AgAu4Pd4 in I4/mmm by DFT (r2SCAN) → Bader volume averaged over Pd sites 15.4 Å^3, Bader volume averaged over Ag sites 14.8 Å^3, Bader volume averaged over Au sites 17.5 Å^3
Pt2YZn2 in P21/m by DFT (r2SCAN) → Bader volume averaged over Y sites 14.7 Å^3, Bader volume averaged over Pt sites 24.4 Å^3, Bader volume averaged over Zn sites 14.3 Å^3
FeS12Ti6 in C2/m by DFT (r2SCAN) → Bader volume averaged over Fe sites 10.4 Å^3, Bader volume averaged over Ti sites 8.8 Å^3, Bader volume averaged over S sites 24.1 Å^3
Co2PPd in Cmcm by DFT (r2SCAN) → Bader volume averaged over Co sites 10.1 Å^3, Bader volume averaged over Pd sites 15.1 Å^3, Bader volume averaged over P sites 12.1 Å^3
AuCa2Ga4Ir3 in P-4m2 by DFT (r2SCAN) → Bader volume averaged over Ca sites 13.4 Å^3, Bader volume averaged over Ir sites 25.7 Å^3, Bader volume averaged over Au sites 22.6 Å^3, Bader volume averaged over Ga sites 14.4 Å^3
Al4CaO7 in Pmn21 by DFT (r2SCAN) → Bader volume averaged over Ca sites 16.0 Å^3, Bader volume averaged over Al sites 3.5 Å^3, Bader volume averaged over O sites 18.4 Å^3
AlIrLaZn in R3m by DFT (r2SCAN) → Bader volume averaged over La sites 23.7 Å^3, Bader volume averaged over Ir sites 32.6 Å^3, Bader volume averaged over Zn sites 19.0 Å^3, Bader volume averaged over Al sites 9.4 Å^3
Sc3CS2 in C2/m by DFT (r2SCAN) → Bader volume averaged over Sc sites 10.1 Å^3, Bader volume averaged over C sites 18.7 Å^3, Bader volume averaged over S sites 23.7 Å^3
F6K2NaPu in P21/c by r²SCAN+U → Bader volume averaged over K sites 19.7 Å^3, Bader volume averaged over Na sites 8.2 Å^3, Bader volume averaged over Pu sites 18.9 Å^3, Bader volume averaged over F sites 17.7 Å^3
Ca2NiAsO6 in P21/m by r²SCAN+U → Bader volume averaged over Ca sites 10.9 Å^3, Bader volume averaged over Ni sites 7.8 Å^3, Bader volume averaged over As sites 5.9 Å^3, Bader volume averaged over O sites 11.7 Å^3
S3Sb3Se in P-1 by r²SCAN+rVV10 → Bader volume averaged over Sb sites 24.2 Å^3, Bader volume averaged over Se sites 34.6 Å^3, Bader volume averaged over S sites 28.1 Å^3
PPdY in P63/mmc by DFT (r2SCAN) → Bader volume averaged over Y sites 14.7 Å^3, Bader volume averaged over Pd sites 20.4 Å^3, Bader volume averaged over P sites 21.3 Å^3
Fe2Si in P-3m1 by DFT (r2SCAN) → Bader volume averaged over Fe sites 10.4 Å^3, Bader volume averaged over Si sites 10.8 Å^3
K2O15Si6Sn in P-1 by DFT (r2SCAN) → Bader volume averaged over K sites 20.5 Å^3, Bader volume averaged over Sn sites 9.6 Å^3, Bader volume averaged over Si sites 2.7 Å^3, Bader volume averaged over O sites 17.1 Å^3
Ga10Os3Tm2 in P4/mbm by DFT (r2SCAN) → Bader volume averaged over Tm sites 14.7 Å^3, Bader volume averaged over Os sites 21.2 Å^3, Bader volume averaged over Ga sites 15.2 Å^3
AgCl6NaNp in P-31c by r²SCAN+U → Bader volume averaged over Na sites 9.1 Å^3, Bader volume averaged over Ag sites 20.2 Å^3, Bader volume averaged over Np sites 18.4 Å^3, Bader volume averaged over Cl sites 32.1 Å^3
Ca3Cr2O7 in I4/mmm by r²SCAN+U → Bader volume averaged over Ca sites 11.6 Å^3, Bader volume averaged over Cr sites 6.4 Å^3, Bader volume averaged over O sites 12.5 Å^3
BiPd15Y4 in P4/mmm by DFT (r2SCAN) → Bader volume averaged over Y sites 13.2 Å^3, Bader volume averaged over Pd sites 18.1 Å^3, Bader volume averaged over Bi sites 18.5 Å^3
As2LaP in Pm by DFT (r2SCAN) → Bader volume averaged over La sites 21.3 Å^3, Bader volume averaged over As sites 24.0 Å^3, Bader volume averaged over P sites 26.0 Å^3
In3MoTi4 in P4/mmm by DFT (r2SCAN) → Bader volume averaged over Ti sites 12.8 Å^3, Bader volume averaged over Mo sites 21.2 Å^3, Bader volume averaged over In sites 24.8 Å^3
BaCl6HgPb in P-31c by r²SCAN+rVV10 → Bader volume averaged over Ba sites 28.4 Å^3, Bader volume averaged over Pb sites 24.2 Å^3, Bader volume averaged over Hg sites 19.6 Å^3, Bader volume averaged over Cl sites 34.7 Å^3
AgGa4Ge3Sr2 in P-4m2 by DFT (r2SCAN) → Bader volume averaged over Sr sites 19.7 Å^3, Bader volume averaged over Ag sites 23.8 Å^3, Bader volume averaged over Ga sites 19.8 Å^3, Bader volume averaged over Ge sites 24.9 Å^3
Ca2Mg in I4/mmm by DFT (r2SCAN) → Bader volume averaged over Ca sites 22.0 Å^3, Bader volume averaged over Mg sites 62.2 Å^3
C2Sc7Sn3 in Cmmm by DFT (r2SCAN) → Bader volume averaged over Sc sites 11.9 Å^3, Bader volume averaged over Sn sites 38.3 Å^3, Bader volume averaged over C sites 17.2 Å^3
MoTi2 in C2/m by DFT (r2SCAN) → Bader volume averaged over Ti sites 12.6 Å^3, Bader volume averaged over Mo sites 23.9 Å^3
MgZn11Ga in C2/m by DFT (r2SCAN) → Bader volume averaged over Mg sites 7.2 Å^3, Bader volume averaged over Zn sites 15.8 Å^3, Bader volume averaged over Ga sites 17.1 Å^3
Pd5AgP2 in Immm by DFT (r2SCAN) → Bader volume averaged over Pd sites 16.2 Å^3, Bader volume averaged over Ag sites 18.6 Å^3, Bader volume averaged over P sites 12.9 Å^3
Au2Cu6Mn in C2/m by DFT (r2SCAN) → Bader volume averaged over Mn sites 10.7 Å^3, Bader volume averaged over Cu sites 11.8 Å^3, Bader volume averaged over Au sites 18.8 Å^3
GeV3 in P4/mmm by DFT (r2SCAN) → Bader volume averaged over V sites 11.9 Å^3, Bader volume averaged over Ge sites 18.1 Å^3
Mg5Rb2Tl3 in I4/mmm by DFT (r2SCAN) → Bader volume averaged over Rb sites 35.3 Å^3, Bader volume averaged over Mg sites 11.3 Å^3, Bader volume averaged over Tl sites 60.7 Å^3
AlCl6MgNa in P-31c by DFT (r2SCAN) → Bader volume averaged over Na sites 9.7 Å^3, Bader volume averaged over Mg sites 5.5 Å^3, Bader volume averaged over Al sites 4.2 Å^3, Bader volume averaged over Cl sites 31.0 Å^3
Sr2Ca6Mn8O23 in Pmm2 by r²SCAN+U → Bader volume averaged over Sr sites 15.0 Å^3, Bader volume averaged over Ca sites 11.4 Å^3, Bader volume averaged over Mn sites 7.1 Å^3, Bader volume averaged over O sites 11.8 Å^3